Simulation summary

We ran r²SCAN+rVV10 on tetragonal CuGaGe₂P₄ (space group I4̄) and found that its volume is 19.2 Å³ per atom.

When the (311) surface plane of monoclinic MgV₂O₆·2H₂O (space group C2/m) is calculated with r²SCAN+rVV10, the ionization potential (IP) is 8.16 eV.

When the (0001) surface plane of hexagonal Cu₆As (space group P6₃/m) is calculated with RPBE, the E_ads(H) from RPBE is -0.16 eV, the adsorption energy of CH₃ calculated with the RPBE functional is 1.05 eV and the E_ads(H) − E_ads(CH₃) (RPBE) is -1.21 eV.

When cubic Y₆Mg₂₃ (space group Fm3̄m) is calculated with r²SCAN, the formation enthalpy is -0.07 eV atom⁻¹.

We ran r²SCAN on the (010) surface plane of monoclinic CsTlTi₂O₅ (space group Cm) and found that its E_surf is 0.46 J/m^2.

When monoclinic Mg₂₂Ti₆O₂₇ (space group P2/m) is calculated with DD-RSH-CAM, the theoretical energy gap is 2.35 eV.

When the (102) surface plane of tetragonal Ni₂Te (space group P4/nmm) (NSP calculation) is calculated with r²SCAN, the E_vac − E_F is 4.37 eV.

When cubic Li₃NbO₄ (space group I4̄3m) is calculated with HSE, the theoretical energy gap is 5.52 eV.

When orthorhombic ZnAlON (space group Pmc2₁) is calculated with HSE, the theoretical lowest direct bandgap is 3.87 eV.

When tetragonal YUO₄ (space group I4₁/amd) is calculated with r²SCAN, the maximum atomic magnetic moment μ_max is 0.95 μB, the saturation magnetization is 0.15 T and the energetic preference for ferromagnetism over the lowest-lying alternative ordering is 4 meV per magnetic atom.

We ran r²SCAN+rVV10 on the (110) surface of Ni2SnAs (space group Pbcm) (no spin) and found that its E_surf is 1.36 J/m^2.

We ran GGA-PBEsol on the (0001) surface plane of trigonal Ni₂AlSn₂ (space group P3̄m1) (NSP calculation) and found that its E_surf is 0.24 J/m^2.

We ran r²SCAN on the (101̄0) surface plane of trigonal Li₂Ca₁₁Mg₂₁Ge₂O₃₆ (space group P3m1) (remark: may be polar) and found that its E_surf is 1.77 J/m^2.

We ran optB86b-vdW on trigonal Na₂MgSbBr (space group P3̄m1) and found that its mass per unit volume is 3.19 g cm⁻³ and its ΔE vs. competing phases is 84 meV/atom.

We ran HSE on RaMo6O12 (space group C2/m) and found that its formation enthalpy is -1.85 eV atom⁻¹.

When calcite-type InBO₃ (space group R3̄c) is calculated with HSE, the theoretical lowest direct bandgap is 5.19 eV.

When the (201̄) surface plane of monoclinic Hf₄Pt₂In₅ (space group P2/m) is calculated with r²SCAN, the E_surf is 1.28 J/m^2.

We ran r²SCAN on the (120) surface plane of orthorhombic Cu₃MoAsSe₃ (space group Pma2) and found that its ionization potential (IP) is 4.34 eV.

When Pd5ZnAl5 (space group P3m1) is calculated with r²SCAN, the theoretical energy gap is 0.00 eV.

When a Br atom occupying a S lattice site in monoclinic ScSbS₃ (space group P2₁/m) is calculated with the study of a defect in HSE06 (with r²SCAN+rVV10's lattice and size correction), the defect acceptor ionization energy E_A − E_V calculated with HSE06 is 0.83 eV, the HSE06 depth of the defect's deepest level from the nearer band edge is 0.46 eV and the E_C − E_D for Br (HSE06) is 0.46 eV.

When SrNd2O4 (space group Pnma) is calculated with r²SCAN, the B_0 is 87 GPa.

We ran r²SCAN on rhombohedral TlIO₃ (space group R3m) and found that its stabilisation energy of the self-trapped hole relative to the delocalised hole is 0.62 eV and its depth of the hole polaron level is 1.89 eV.

We ran r²SCAN on monoclinic Mg₂RuCl₆ (space group C2/m) and found that its volume is 22.4 Å³ per atom.

We ran r²SCAN+U on monoclinic Li₂PbW₃O₁₂ (space group P2/c) and found that its elastic shear modulus is 45 GPa and its Young's modulus is 118 GPa.

We ran r²SCAN on orthorhombic Nb₄Al (space group Fmmm) and found that its mass per unit volume is 7.54 g cm⁻³, its ΔE vs. competing phases is 85 meV/atom, its cohesion energy is 5.97 eV atom⁻¹ and its total DOS at the Fermi energy is 0.84 per eV per atom.

When orthorhombic ErP₅O₁₄ is calculated with r²SCAN, the formation enthalpy is -2.54 eV atom⁻¹.

We ran r²SCAN on monoclinic MnAl (space group C2/m) and found that its mass per unit volume is 4.87 g cm⁻³, its ΔE vs. competing phases is 25 meV/atom, its cohesion energy is 3.71 eV atom⁻¹ and its total DOS at the Fermi energy is 0.35 per eV per atom. Experiment gives MnAl (τ (L1_0), P4/mmm) a density of 5.2 g/cm³.

We ran r²SCAN on the (0001) surface of Ta2Mo3Ni7P11S2 (space group P3m1) (no spin) and found that its E_surf is 0.04 J/m^2.

When a H interstitial defect in tetragonal CsAg₅Se₃ (space group P4₂/mnm) is calculated with a hydrogen-like model (on r²SCAN's band mass) (remark: a hydrogen-like estimate), the defect donor level below the conduction band edge is 0.00 eV and the deepest defect energy level (above the VBM or below the CBM, whichever is closer) is 0.00 eV.

We ran r²SCAN on hexagonal SnNb₃O₆ (space group P6₃) and found that its magnetic moment is 0.00 μ_B/atom.

When EuMg3(BF4)8 (space group C2/m) is calculated with r²SCAN+rVV10 (remark: the magnetic order is undecided), the maximum atomic magnetic moment μ_max is 6.75 μB, the saturation magnetization is 0.17 T and the energetic preference for ferromagnetism over the lowest-lying alternative ordering is 0.0 meV per magnetic atom.

When monoclinic Ag₂CdSiTe₃S (space group Cm) is calculated with HSE06+D3, the magnetic moment is 0.00 μ_B/atom.